Calculations on the (11-20) surface of La2PAs (R-3m) (8.5 Å film) with HSE (remark: doubtful: this k-mesh is coarse for a metal) yield a conduction band minimum below the vacuum level of 3.0 eV.
With r2SCAN+rVV10, we obtain for the (1 1 0) facet of PdCrO4 (I41md) (d_slab = 4.5 Å) a conduction band minimum below the vacuum level of 6.1 eV.
Calculations on the (11-20) surface of MgCdSe2 (R-3m) (3.9 Å film) with r²SCAN yield a conduction band minimum below the vacuum level of 3.9 eV.
Calculations on the (1 0 0) facet of Cs2MgBr4 (I4/mmm) (d_slab = 5.4 Å) with HSE yield a conduction band minimum below the vacuum level of 1.5 eV.
With GGA-PBEsol, we obtain for the (1 0 0) facet of Cs2VOF5 (I4mm) (d_slab = 6.2 Å) a conduction band minimum below the vacuum level of 4.5 eV.
With SCAN+rVV10, we obtain for a thin film exposing the (110) face of Pb3S2I2 (film thickness ~12 Å, plane indexed on the ordered lattice, Sn replacing the outermost Pb atoms) a conduction band minimum below the vacuum level of 3.8 eV.
With r²SCAN, we obtain for the (10-10) surface of MnSe (P63mc) (14.3 Å film) (remark: not the ground state) a conduction band minimum below the vacuum level of 4.0 eV.
Calculations on the (100) surface of Cd4ZnSeTe4 (I-4m2) (6.7 Å film) with HSE yield a conduction band minimum below the vacuum level of 3.7 eV.
With SG4, we obtain for the (0 1 0) facet of HfGeN2O (Cc) (d_slab = 9.3 Å) (remark: doubtful: the cells may differ in a second way, such as a distortion that only some of them made, so their differences needn't come from the stated change) a conduction band minimum below the vacuum level of 2.6 eV.
With TM, we obtain for a thin film exposing the (100) face of InAl2P2As (~8 Å thick, indexed on the ordered crystal's axes) a conduction band minimum below the vacuum level of 4.2 eV.
With TM, we obtain for the (1 0 0) facet of BaMgBiF (P4/nmm) (d_slab = 13.9 Å) a conduction band minimum below the vacuum level of 2.3 eV.
With r2SCAN+rVV10, we obtain for the (0 1 0) facet of double perovskite LiLa2ReO6 (d_slab = 8.5 Å) a conduction band minimum below the vacuum level of 4.2 eV.
Calculations on the (100) surface of Cd5S2Se3 (C2) (18.9 Å film) with sX-LDA yield a conduction band minimum below the vacuum level of 5.2 eV.
Calculations on the (0 1 0) facet of MgCdSSe (Cm) (d_slab = 4.2 Å) with GGA-PBEsol yield a conduction band minimum below the vacuum level of 3.6 eV.
Calculations on the (1 0 0) facet of Li2TlMnBr6 (P-1) (d_slab = 5.2 Å) with HSEsol (remark: doubtful: the cells may differ in a second way, such as a distortion that only some of them made, so their differences needn't come from the stated change) yield a conduction band minimum below the vacuum level of 5.9 eV.
Calculations on the (11-20) facet of SrSnS3 (R-3) (d_slab = 6.8 Å) with MS0 yield a conduction band minimum below the vacuum level of 4.3 eV.